beta-Ga₂O₃, complex of a Zr-on-Ga substitution and an O vacancy, on the Ga site with 6 O neighbours at a mean 2.00 Å and the O site with 3 Ga neighbours at a mean 1.87 Å, net spin 1 μB at charge +2 and 0 μB at charge +1, in a metastable form at charge +2 | HSE (remark: one charge is never the lowest (negative U); the pair isn't bound at some charges; such barriers missed their lab check, and real ones can be far lower) | Marcus activation energy for electron capture by the defect in charge state +2 0.31 eV
diamond cubic Si in Fd-3m, complex of S on a lattice site and Sb on a lattice site, net spin 0 μB at charge +1 and 1 μB at charge 0 | HISS (remark: it has rearranged away from the named sites; depends on the cell's size; such barriers missed their lab check, and real ones can be far lower) | Marcus activation energy for electron capture by the defect in charge state +1 0.01 eV
monoclinic HfO₂, complex of a Ti-on-Hf substitution and a N interstitial defect, net spin 1 μB at charge +2 and 0 μB at charge +1 | HISS (remark: a lower electronic state was found; other motions may carry the capture; such barriers missed their lab check, and real ones can be far lower) | Marcus activation energy for electron capture by the defect in charge state +2 0.36 eV